At the SevenNet-0 (machine-learned potential) level, V3Pd6Zn2Cd (Cmmm) shows a transverse speed of sound in a polycrystal of 2.044 km/s and an elastic Debye temperature of 277.9 K. According to rev-vdW-DF2, stannite Cu2ZnGeTe4 has a volume of 28.4 Å³ per atom. At the DFT-PBEsol level, V2Co3 (I4/mmm) shows a bulk modulus of 239 GPa. According to AM05, K2PtTe2 (Immm) has a calculated smallest direct gap of 1.309 eV. At the MS-PBEl level, TiZrCrMo3 (R3m) (remark: doubtful: the average over energy may be far from the value at the Fermi level itself, and can even change the other way) shows a density of states within about 0.2 eV of the Fermi level of 0.584 states/eV per atom. According to DFT-r2SCAN, ordered Sn0.125Ge0.25Si0.625 (R3m) has a formation energy of 0.08 eV per atom. According to DFT-HSE06, Ti4Ag3Hg (I4/mmm) has a calculated band gap of 0.00 eV. According to DFT (LDA), SrPdAg (P-6m2) has a formation energy of -0.35 eV per atom. At the MS-B86bl level, Ag2BiGaO4 (P-3m1) shows a calculated band gap of 0.58 eV. At the MACE-MPA-0 (machine-learned potential) level, SnSi5 (C2/m) shows a shear modulus (Hill average) of 37.80 GPa, a Young's modulus (Hill average) of 98.25 GPa, a Poisson's ratio (Hill average) of 0.299, a Vickers hardness (empirical estimate) of 5.708 GPa, a longitudinal speed of sound in a polycrystal of 6.450 km/s and a transverse speed of sound in a polycrystal of 3.451 km/s. At the SCAN level, Na2LiTlI4 (Cmmm) (biaxial ε∥ = +1%, (010) plane) shows a calculated band gap of 3.21 eV. At the DFT-r2SCAN level, TiIrRhPt (Pmmm) shows a density of 15.56 g/cm³, a mean distance to the nearest neighbour of 2.712 Å, a mean distance from Pt to its 12 nearest neighbours of 2.728 Å and a mean distance from Rh to its 12 nearest neighbours of 2.728 Å.